DFT results

[r²SCAN] Mg6Zn5In intermetallic (space group Imm2): DOS within ~0.4 eV of E_F = 0.299 states/eV per atom